DFT results

| Compound | Case | Functional | Remark | Result |
|---|---|---|---|---|
| 4-layer stack of BN in Ab Bc Ca Ac stacking | anion positions in capital letters, lowest atomic plane first | optB86b-vdW | not checked against measurements; this method probably binds layers somewhat too strongly | binding energy per interface between layers 25.25 meV/Å^2 |
| a bilayer of SnSSe (Se-Sn-S from the bottom) on SnSSe (S-Sn-Se from the bottom) sliding from AbC AbC to AbC BcA stacking | sites lettered from the bottom, anions in capitals | LDA | not checked against measurements; the LDA lacks long-range dispersion | E_b (AbC AbC) 12.55 meV/Å^2 |
| 3-layer WS₂ with mixed 3R/2H stacking (AbA BcB CbC) | anion positions in capital letters, lowest atomic plane first | optB86b-vdW | not checked against measurements; this method probably binds layers somewhat too strongly | binding energy per interface between layers 25.15 meV/Å^2 |
| an antiparallel bilayer of MgBr2 on ZrSe2 sliding from AbC AcB to AbC BaC stacking | sites lettered from the bottom, anions in capitals, strained to a common lattice | LDA | not checked against measurements; the LDA lacks long-range dispersion | binding energy between the layers in the AbC AcB stacking 9.29 meV/Å^2 |
| WS₂/MoS₂/WS₂ trilayer with AbA CaC AbA stacking | stacking listed bottom to top, anions in uppercase, layers strained to a common in-plane lattice constant | optB86b-vdW | not checked against measurements; this method probably binds layers somewhat too strongly | binding energy per interface between layers 25.07 meV/Å^2 |
| HfSSe/ZrS₂ van der Waals bilayer sliding from AbC AcB to AbC BaC stacking, upper HfSSe layer with Se facing ZrS₂, S facing vacuum and Hf in between | stacking listed bottom to top, anions in uppercase, layers strained to a common in-plane lattice constant | LDA | not checked against measurements; the LDA lacks long-range dispersion | binding energy between the layers in the AbC AcB stacking 11.76 meV/Å^2 |
| monolayer MoSe₂ sandwiched between two WSe₂ monolayers in AbA BcB CbC registry (lettered from the bottom) | stacking listed bottom to top, anions in uppercase, layers strained to a common in-plane lattice constant | optB86b-vdW | not checked against measurements; sensitive to the choice of valence shells | binding energy per interface between layers 25.17 meV/Å^2 |
| PtS₂ monolayer on a polar CuGaP₂Se₆ monolayer | √3×√3-on-1×1 heterostructure, rotation angle θ = 30°, misfit strain in the polar layer, which is polarized away from the PtS₂ on its Cu-free side | optB86b-vdW | not checked against measurements; the polarity is only the starting one, as the polar layer doesn't keep both; sensitive to the choice of valence shells | interlayer binding energy E_b 23.89 meV/Å^2; distance from the top atomic plane of the lower layer to the bottom atomic plane of the upper layer 2.960 Å |
| bilayer of PtSSe (Se-Pt-S from the bottom) on PtSSe (S-Pt-Se from the bottom) sliding from AbC AbC to AbC BcA stacking | anion positions in capital letters, lowest atomic plane first | LDA | not checked against measurements; the LDA lacks long-range dispersion | E_b (AbC AbC) 15.12 meV/Å^2 |
| a bilayer of ZrSSe (Se-Zr-S from the bottom) on HfSe2 sliding from AbC AbC to AbC BcA stacking | sites lettered from the bottom, anions in capitals, strained to a common lattice | LDA | not checked against measurements; rough, as the gap is nearly or fully closed; the LDA lacks long-range dispersion | E_b (AbC AbC) 14.67 meV/Å^2 |
| monolayer HfS2 on a polar monolayer of CuInP2Se6 | √3×√3 on 1×1 cells, rotated by 30°, the polar layer strained to fit, the polar layer's dipole towards HfS2, which lies on its side with the Cu | r²SCAN+rVV10 | not checked against measurements | interlayer binding energy E_b 17.82 meV/Å^2; distance from the top atomic plane of the lower layer to the bottom atomic plane of the upper layer 3.170 Å; voltage of the top-side vacuum with respect to the bottom-side vacuum 0.272 V; transferred electron density Δn from the polar layer to HfS₂ 3.19 ×10¹² cm⁻² |
| bilayer of HfSSe (S-Hf-Se from the bottom) on HfSSe (Se-Hf-S from the bottom) sliding from AcB CaB to AcB AbC stacking | anion positions in capital letters, lowest atomic plane first | optB86b-vdW | not checked against measurements; sensitive to the choice of valence shells | interlayer binding energy E_b 20.49 meV/Å^2; energy barrier to lateral sliding of the layers 11.98 meV per unit cell; energy barrier per unit area for interlayer sliding 1.028 meV/Å^2; interlayer shear strength 243 MPa |
| monolayer boron phosphide on a polar monolayer of CuInP2Se6 | 2×2 on 1×1 cells, the polar layer strained to fit, the polar layer's dipole away from boron phosphide, which lies on its side without the Cu | rev-vdW-DF2 | not checked against measurements; sensitive to the choice of valence shells | interlayer binding energy E_b 16.30 meV/Å^2; distance from the top atomic plane of the lower layer to the bottom atomic plane of the upper layer 3.610 Å |
| AbbA–BccB–CbbC–BaaB-stacked 4L InSe | anion positions in capital letters, lowest atomic plane first | rev-vdW-DF2 | not checked against measurements; sensitive to the choice of valence shells | binding energy per interface between layers 15.75 meV/Å^2 |
| a bilayer of SnSSe (S-Sn-Se from the bottom) on SnS2 sliding from AbC AbC to AbC BcA stacking | sites lettered from the bottom, anions in capitals, strained to a common lattice | LDA | not checked against measurements; the LDA lacks long-range dispersion | E_b (AbC AbC) 11.67 meV/Å^2 |
| a parallel bilayer of MoS2 sliding from AbA BcB to AbA CaC stacking | at +2% biaxial strain, sites lettered from the bottom, anions in capitals | rev-vdW-DF2 | not checked against measurements; this method probably binds layers somewhat too strongly | interlayer binding energy E_b 22.25 meV/Å^2; energy barrier to lateral sliding of the layers 17.55 meV per unit cell; energy barrier per unit area for interlayer sliding 1.947 meV/Å^2 |
| bilayer of GaSe-type Ga2SSe (Se-Ga-Ga-S from the bottom) on HfS2 sliding from AbC AbbA to AbC BccB stacking | stacking listed bottom to top, anions in uppercase, layers strained to a common in-plane lattice constant | optB86b-vdW | not checked against measurements; sensitive to the choice of valence shells | interlayer binding energy (in AbC AbbA stacking) 20.63 meV/Å²; ΔE_s per unit cell, starting from AbC AbbA stacking 19.31 meV per unit cell; sliding energy barrier per unit area out of AbC AbbA stacking 1.676 meV/Å^2; ΔE_s per unit cell, starting from AbC BccB stacking 7.09 meV per unit cell; peak interlayer shear stress (out of AbC AbbA stacking) 357 MPa |
| 4-layer stack of H-MoTe2 in AbA BcB CaC AbA stacking | anion positions in capital letters, lowest atomic plane first | optB86b-vdW | not checked against measurements; sensitive to the choice of valence shells | binding energy per interface between layers 24.89 meV/Å^2 |
| an antiparallel bilayer of MgBr2 sliding from AbC AcB to AbC BaC stacking | sites lettered from the bottom, anions in capitals | rev-vdW-DF2 | not checked against measurements; sensitive to the choice of valence shells | interlayer binding energy E_b 12.49 meV/Å^2; energy barrier to lateral sliding of the layers 10.75 meV per unit cell; energy barrier per unit area for interlayer sliding 0.845 meV/Å^2; interlayer shear strength 193 MPa |
| bilayer of GaSe-type In2SeTe (Se-In-In-Te from the bottom) sliding from AbbA BccB to AbbA CaaC stacking | anion positions in capital letters, lowest atomic plane first | LDA | not checked against measurements; the LDA lacks long-range dispersion | interlayer binding energy (in AbbA BccB stacking) 11.12 meV/Å² |